Computed values

- bare, unpassivated (110) NiAl, surface Al atom (bonded to 6 Ni and 3 Al, and to O of the adsorbate; 0.2 Å above the adsorbate-free surface's top heavy atom) beside intact adsorbed Ti(OMe)4, coverage = 1.08/nm2: r²SCAN ΔSCF on r²SCAN+rVV10 geometries (remark: its lab check passed, but had no case like this) Al 2p3/2 core-level shift with respect to the substrate line 0.34 eV, initial-state contribution to the Al 2p3/2 core-level shift relative to the substrate peak 0.31 eV, relaxation contribution to the Al 2p3/2 chemical shift with respect to the substrate peak 0.03 eV
- bare RuAl(110), surface Al atom (bonded to 6 Ru and 2 Al, and to 2 F of the adsorbate; 0.2 Å above the adsorbate-free surface's top heavy atom) beside reacted SF6 (split into F3S (on Ru), 2 × F (on Al and Ru) and F (on Al)), coverage 1.00 per nm²: r²SCAN ΔSCF on r²SCAN+rVV10 geometries (remark: its lab check passed, but had no case like this; other products may be lower) Al 2p3/2 core-level shift with respect to the substrate line 1.42 eV, initial-state contribution to the Al 2p3/2 core-level shift relative to the substrate peak 1.24 eV, relaxation contribution to the Al 2p3/2 chemical shift with respect to the substrate peak 0.18 eV
- amorphous SiO2 with 4.1 Si-CH3 per nm², Al atom (bonded to 2 C and Cl, and to O of the surface) of intact adsorbed AlMe2Cl, coverage 0.69 per nm²: r²SCAN ΔSCF on r²SCAN+rVV10 geometries (remark: not checked against measurements; one small patch, and a learned potential made the glass) Al 2p3/2 CLS (reference: Al bonded to 2 C and Cl in AlMe2Cl gas) -2.21 eV, initial-state part of the Al 2p3/2 shift (relative to Al bonded to 2 C and Cl in gaseous AlMe2Cl) -1.35 eV, final-state (screening) part of the Al 2p3/2 shift (relative to Al bonded to 2 C and Cl in gaseous AlMe2Cl) -0.86 eV
- hydroxylated α-Al2O3(0001) (15.3 bridging OH/nm²), surface Al atom (bonded to 5 O, and to O of the adsorbate; 0.9 Å below the adsorbate-free surface's top heavy atom) beside the adsorbed product of the step OH* + CF3COOH → O2CCF3* + H2O, coverage = 0.73/nm2: PBEsol ΔSCF on r²SCAN+rVV10 geometries (remark: its lab check passed, but had no case like this; the product may have lower forms) Al 2p3/2 core-level shift with respect to the substrate line 0.25 eV
- β-Si3N4 (0001) surface without adsorbates, Al atom (bonded to 3 C, and to N of the surface) of intact adsorbed AlMe3, coverage = 0.67/nm2: r²SCAN ΔSCF on r²SCAN+rVV10 geometries (remark: not checked against measurements; the surface is metastable, as it has a lower form; at best metastable, as a reacted form is lower) ΔBE(Al 2p3/2) vs. Al bonded to 3 C in AlMe3(g) 1.70 eV, initial-state part of the Al 2p3/2 shift (relative to Al bonded to 3 C in gaseous AlMe3) 3.39 eV, final-state (screening) part of the Al 2p3/2 shift (relative to Al bonded to 3 C in gaseous AlMe3) -1.69 eV
- bare AlN(10-10), surface Al atom (bonded to 3 N, and to N of the adsorbate; 0.1 Å below the adsorbate-free surface's top heavy atom) beside intact adsorbed NF3, coverage 1.08 per nm²: PBEsol ΔSCF on r²SCAN+rVV10 geometries (remark: its lab check passed, but had no case like this; at best metastable, as a reacted form is lower) Al 2p3/2 core-level shift with respect to the substrate line 0.74 eV
- adsorbate-free Mo(110), Al atom (in AlCl; bonded to Cl, and to 4 Mo of the surface) of reacted AlCl3 (split into AlCl (on Mo) and 2 × Cl (on Mo)), coverage = 0.89/nm2: PBEsol ΔSCF on r²SCAN+rVV10 geometries (remark: not checked against measurements; other products may be lower) Al 2p3/2 binding energy shift relative to Al bonded to 3 Cl in gas-phase AlCl3, with the work function of the adsorbate-free surface added -5.08 eV
- adsorbate-free Ru(0001), Al atom (in CH3Al; bonded to C, and to 3 Ru of the surface) of reacted AlMe3 (split into CH3Al (on Ru) and 2 × CH3 (on Ru)), coverage = 0.99/nm2: PBEsol ΔSCF on r²SCAN+rVV10 geometries (remark: not checked against measurements; other products may be lower) core-level Al 2p3/2 binding-energy shift (relative to Al bonded to 3 C in gaseous AlMe3, after adding the adsorbate-free surface's work function) -1.86 eV